First-principles data

Ba2CdB6O12 (R-3), (10-11)-oriented surface, terminated by O over O / r2SCAN / surface formation energy 0.6 J m⁻²
double perovskite Ba2TmNbO6, (111)-oriented surface, terminated by half a plane of Tm over BaO3 / r2SCAN / surface formation energy 1.6 J m⁻²
double perovskite Ba2YBiO6 (Fm-3m), (111) surface, ending in half a plane of Bi over BaO3 / r2SCAN / surface formation energy 1.7 J m⁻²
rutile tantalum dioxide (P42/mnm), (001)-oriented surface, terminated by half a plane of TaO2 over TaO2 / r2SCAN / surface formation energy 1.4 J m⁻²
La2Pd4InGa (P-3m1), (10-12)-oriented surface, terminated by Pd over LaPd / r2SCAN / surface formation energy 1.0 J m⁻²
Y6PtSe2S3 (C2/m), (001)-oriented surface, terminated by half a plane of S over Y and Se / r2SCAN / surface formation energy 1.1 J m⁻²
Nb2Ir2InSb (I-42d), (110)-oriented surface, terminated by Nb2Ir2InSb over Nb2Ir2InSb / r2SCAN / surface formation energy 2.1 J m⁻²
BaLaCuSe3 (Pnma), (101)-oriented surface, terminated by Cu over half a plane of Se and Se / r2SCAN+rVV10 / surface formation energy 0.7 J m⁻²
wolframite-type nickel molybdate, (001)-oriented surface, terminated by O over O / r2SCAN+U / surface formation energy 1.0 J m⁻²
Ba7Al4Sb9 (Pmmn), (001)-oriented surface, terminated by Sb over Ba, Ba2Sb4, 2 Al and 2 Al / r2SCAN+rVV10 / surface formation energy 0.6 J m⁻²
Ni3Se4O10Cl2 (C2/m), (11-1) surface, ending in Cl over Ni / r2SCAN+U / surface formation energy 0.3 J m⁻²
NiSc7Br12 (R-3), (31-42) surface, ending in Sc over NiSc5Br12 / r2SCAN+rVV10 / surface formation energy 0.5 J m⁻²